compound & system & method & remark & result \\
\hline
sublimation Ti2(C11H17)2F6(s) → Ti2(C11H17)2F6(g) (C11H17 has SMILES CCc1c(C)c(C)[c-](C)c1C) & molecular solid crystallizing in P21/c, primitive cell containing 8 formula units & r2SCAN-D4//rev-vdW-DF2 & the same calculation in rev-vdW-DF2 missed its lab check on differences between like compounds & ΔE_sub (static, no vibrations) 138.4 kJ mol⁻¹; ΔH_sub(298 K) estimated as ΔE_static − 2RT 133.4 kJ mol⁻¹; DFT-D4 dispersion term in the electronic sublimation energy 84.7 kJ mol⁻¹ \\
rutile GeO2 (P42/mnm) with Sb on 4.17% of the Ge sites (1.5×10²¹ cm⁻³) & periodic array of neutral dopants, at the undoped r2SCAN lattice, no spin-orbit coupling & TASK on r2SCAN geometries & not checked against measurements; the Fermi level is uncertain & height of the Fermi level above the conduction band bottom 1.174 eV \\
gallium zinc oxide (amorphous, 5 Ga per 1 Zn) & Ga atom (with a share of the trapped electrons; neighbours O at 1.88, 1.94 and 2.08 Å; nearest metal Ga at 2.38 Å; 4.11 Å from the defect) at interstitial H (charge -1; as a hydroxyl; nearest metals Ga at 2.4 Å, Ga at 2.5 Å, Ga at 2.9 Å, Ga at 3.0 Å and Ga at 3.2 Å) & r2SCAN & not checked against measurements; a learned potential made the glass; metals trap two of the electrons; includes a lasting rearrangement of the glass; without the cell's charged background, about 0.2 eV higher per unit of positive charge; with the core hole its sign may differ & ΔE_B(Ga 1s, initial state) with respect to the pristine-film Ga average -0.08 eV; Ga 1s BE shift (initial state only, same atom, defective minus pristine) -0.11 eV \\
aluminium trifluoride (AlF3) & primary F recoil, α-AlF3, recoil atom with 2 Al neighbours, 176 atoms, 0 K, launched along [0.7 0.3 -1 0.95] at 28° to the nearest bonded neighbour, passing 0.8 Å from the F atom 5.0 Å along the track, one 42.8 eV trajectory & r2SCAN & not checked against measurements & trajectory's peak potential energy above that of the defect-free crystal 27.78 eV \\
gaseous CuCp(thf) & name: (cyclopentadienyl)(tetrahydrofuran)copper & binary-encounter-Bethe (BEB) theory on G0W0 levels//ωB97X-D3(BJ) & not checked against measurements & 50 eV total electron ionisation (EI) cross-section 27.0 Å²; 70 eV total electron ionisation (EI) cross-section 29.0 Å²; 100 eV total electron ionisation (EI) cross-section 28.8 Å²; 200 eV total electron ionisation (EI) cross-section 24.0 Å²; 500 eV total electron ionisation (EI) cross-section 14.9 Å²; 1000 eV total electron ionisation (EI) cross-section 9.26 Å² \\
Ni substituting for Ti at the (131) twin boundary in C54 TiSi2 & 2.74 solute atoms per nm², with a the shortest axis and c the longest & r2SCAN & - & shortest nickel-silicon distance 2.33 angstrom; Bader-analysis charge state of the nickel solute (negative = electrons gained) -0.31 e; segregation-induced normal expansion of the grain boundary, relative to the undecorated boundary -0.01 angstrom \\
Ge dangling bond (backed by three Si) with added Cl near the interface of SiO2 on relaxed Si0.75Ge0.25(001) & depth in Si0.75Ge0.25 = 0.6 Å, relative to interface 2 & r2SCAN & one site in one model; one charge is only metastable; a lower structure may be missing; the same calculation in HSE06 missed its lab check & thermodynamic charge-state transition energy (+2/0) from the valence band top of Si0.75Ge0.25 -1.15 eV \\
clean NiSi(010) (Pnma setting, b the shortest axis) & surface Si atom (bonded to 4 Ni and Si, and to N of the adsorbate; level with the adsorbate-free surface's top heavy atom) beside intact adsorbed SiH3(NMe2), θ = 0.89 nm⁻² & PBEsol ΔSCF on r2SCAN+rVV10 geometries & its lab check passed, but had no case like this; the thin slab distorts; the surface is metastable, as it has a lower form & Si 2p3/2 binding energy (referenced to the Fermi level, calibrated to one measured line) 100.34 eV; silicon 2p3/2 core-electron binding energy shift (ΔCEBE) from the same level in the substrate 0.57 eV \\